r²SCAN molecular dynamics run on H/Ge(100)-(2×1) (two H per dimer, one on each atom), recoil ejection of Ge from the surface, outward kick perpendicular to the surface on the Ge atom (4 Ge-Ge surface bonds, 2.72 Å below the top atom), 1.28 nm² supercell at 0 K, one trajectory after 10.96 eV recoil finished: kinetic energy of the germanium atom's motion normal to the surface at 9.8 fs into the trajectory = 9.68 eV, kinetic energy of the germanium atom's motion normal to the surface at 21.07 fs into the trajectory = 7.30 eV, kinetic energy of the germanium atom's motion normal to the surface at 33.42 fs into the trajectory = 5.98 eV, kinetic energy of the germanium atom's motion normal to the surface at 46.62 fs into the trajectory = 5.33 eV, kinetic energy of the germanium atom's motion normal to the surface at 59.82 fs into the trajectory = 4.70 eV, kinetic energy of the germanium atom's motion normal to the surface at 73.02 fs into the trajectory = 3.98 eV